Computed values

| compound | symmetry | case | functional | remark | result | measured |
|---|---|---|---|---|---|---|
| monoclinic GeSi₂N₄(010) surface | P2₁/m | 7.4 Å film | PET-OMAD-S (machine-learned potential) | - | surface energy σ 2.5 J m-2 | - |
| monoclinic Na₄Mg₄Sb₃P | Cm | - | BLYP | doubtful: it includes the strain energy of another functional's geometry | E_mix (ref. NaMgP and NaMgSb, both P63mc) 21.70 meV atom⁻¹ | - |
| monoclinic Al₃PAsSb(010) surface | Cm | 8.2 Å film | GGA-PBEsol | - | calculated lowest direct band-gap energy E_dir 1.222 eV | - |
| tetragonal BaCu₂As₂(100) surface | I4/mmm | 8.4 Å film | GGA-PBEsol | - | surface energy σ 0.7 J m-2 | - |
| hexagonal MgS(101̄0) surface | P6₃mc | 10.5 Å film | GGA-PBEsol | - | electron affinity (EA) 4.1 eV | - |
| orthorhombic Ag₃Sb | Pmmn | Si-for-Sb substitution, under +1% of biaxial strain in the (010) plane, 25% Si | GGA-PBEsol | - | DOS within ~0.4 eV of E_F 0.280 states/eV per atom | - |
| monoclinic SnGeSi₂O₈ | Pm | neutral Ge antisite on the Si site (site 2 of 2), 48-atom cell, from the pure elements | GGA-PBEsol | - | formation energy E_f 2.8 eV | - |
| rocksalt ZrN(110) surface | Fm3̄m | 11.4 Å film | GGA-PBEsol | - | DOS within ~0.2 eV of E_F 0.416 states/eV per atom | - |
| monoclinic Cd₂P₃I(001) surface | C2/c | 14.7 Å film | PET-OMAD-S+D3(BJ) (machine-learned potential) | doubtful: the cell isn't fully relaxed | surface energy σ 1.0 J m-2 | - |
| rhombohedral Sb₂STe₂ | R3m | - | PBE+D3(BJ) | - | a 4.144 Å; c-axis lattice parameter 28.68 Å; theoretical density 6.198 g/cc; mean nearest-neighbour distance 2.899 Å; mean layer spacing 9.559 Å | - |
| trigonal TaWS₄ | P3̄m1 | neutral S antisite on the W site, 36-atom cell | r2SCAN+rVV10 | - | DOS within ~0.4 eV of E_F 0.403 states/eV per atom | - |
| Mg4Zn3O7 | C2/m | - | r2SCAN+D3(BJ)-ATM | - | mean atomic volume 9 A^3/atom | - |
| rhombohedral PbB₂GeO₆ | R3̄ | Si-for-B substitution, 1 in 8 | GGA-PBEsol | doubtful | substitution energy E_sub 1.6 eV | - |
| rhombohedral Tl₂O | R3̄m | two-dimensional structure, 2 layers | HSE | - | calculated E_gap 1.3 eV | - |
| RhPtAl2 | P4/mmm | (110) surface, 6.6 Å film | DFT-LDA | - | DOS within ~0.2 eV of E_F 0.309 states/eV per atom | - |
| tetragonal ScIn₂AlN₄ | P4̄2m | Hg-for-Al substitution, 1 in 4 | PET-OMat-S+D3(BJ) (machine-learned potential) | - | substitution energy E_sub 5.5 eV | - |
| AgCu2Al | Cmmm | Pt substituting for Cu, 1 in 16 | GGA-PBE | - | a 5.569 Å; lattice parameter b 7.135 Å; c-axis lattice parameter 2.882 Å; average nearest-neighbor distance at the 12-coordinate dopant site 2.756 Å; volume change per atom 0.838 % | - |
| rhombohedral CoAl | R3̄m | - | GGA-PBE | - | a 2.714 Å; c-axis lattice parameter 11.63 Å; theoretical density 5.771 g/cc; mean nearest-neighbour distance 2.492 Å; minimum interatomic distance 2.492 Å | CoAl (Pm-3m): density = 6.04 g/cm³ |
| trigonal ScGe₂SbS₅ | P3m1 | - | r2SCAN+rVV10 | - | mean atomic volume 21 A^3/atom | - |
| tetragonal W₂CuAl₅ | P4/mmm | - | r²SCAN | - | a 3.760 Å; c-axis lattice parameter 8.180 Å | - |
| SnGeHf₂O₆ | - | two-dimensional structure | MS2 | doubtful | E_vac − E_VBM 6.1 eV | - |
| fcc Ba(111) surface | - | 14.3 Å film | r²SCAN | - | electron work function 2.3 eV | Ba (Im-3m): work function = 2.49 eV (average of many determinations) |
| triclinic Ge₆STe₅ | P1 | In-for-Ge substitution (site 1 of 6), 1 in 12 | DFT-LDA | doubtful: it includes the strain energy of another functional's geometry | substitution energy E_sub -0.1 eV | - |
| monoclinic SnGe₂SiO₈ | P2 | - | HSE | - | calculated widest DOS gap near the Fermi level E_F 4.161 eV; calculated energy of the lowest unoccupied state relative to the highest occupied state 4.161 eV | - |
| Ga2CO | P3m1 | (11-20) surface, 6.7 Å film | BLYP | - | electron work function 4.8 eV | - |
| monoclinic WAsI | Pm | Nb-for-W substitution (next to 1 As, 5 I and 2 W), 25% Nb | r2SCAN+D3(BJ) | - | a 6.278 Å; lattice parameter b 3.476 Å; c-axis lattice parameter 13.34 Å; average nearest-neighbor distance at the 8-coordinate dopant site 2.838 Å; volume change per atom 2.933 % | - |
| TiZrCN | P4/mmm | - | GGA-PBEsol | without LO-TO splitting | maximum zone-center phonon frequency (no LO-TO splitting) 614 cm-1 | - |
| rhombohedral OICl | R3̄ | F-for-O substitution, 1 in 12 | LAK | doubtful: it includes the strain energy of another functional's geometry | substitution energy E_sub -0.9 eV | - |
| rocksalt TaC | - | - | vdW-DF-C09 | doubtful: it includes the strain energy of another functional's geometry | formation energy -0.7 eV per atom | formation enthalpy = -144.1 kJ/mol, or -0.7467 eV/atom (298 K) |
| trigonal Sc₂InN₃(101̄0) surface | P3̄m1 | 11.2 Å film | GGA-PBEsol | - | surface energy σ 2.9 J m-2 | - |
| Li2MnN2 | P-3m1 | C substituting for N, 12.5% C | r2SCAN+rVV10 | - | total spin magnetic moment of the cell 11 Bohr magnetons; largest single-site spin moment (m_max) 2.975 Bohr magnetons | - |
| trigonal PbGe | P3m1 | Sb-for-Pb substitution (site 1 of 3), 1 in 12 | GGA-PBE | doubtful: it includes the strain energy of another functional's geometry | substitution energy E_sub 0.4 eV | - |